Computed values

crystal; system; method; Em (3D) [eV]
diamond-cubic elemental silicon; interstitial Mg diffusion, 2+ charge state; DFT (r2SCAN); 1.08